Formula & Symmetry & Case & Method & Remark & Result \\
\hline
β-carborundum & - & Ir substitutional on Si, total spin moment of 0 μB in the +1 charge state and 1 μB in the 0 charge state & DD-r2SCAN & from an extrapolated curve; such barriers missed their lab check, and real ones can be far lower & classical barrier for electron capture at charge state +1 (configuration-coordinate diagram) 0.13 eV \\
β-gallia & #12 & defect pair of a Ga vacancy and a Hf substitutional on Ga, at Ga sites with 4 O neighbors (average 1.84 Å) and 4 O neighbors (average 1.84 Å), spin moment 2 μB in the +2 charge state and 1 μB in the +1 charge state & r2SCAN & the spin is unsure; one charge is never the lowest (negative U); the pair isn't bound at some charges; one vibration describes it poorly; from an extrapolated curve; such barriers missed their lab check, and real ones can be far lower & classical barrier for electron capture at charge state +2 (configuration-coordinate diagram) 0.04 eV \\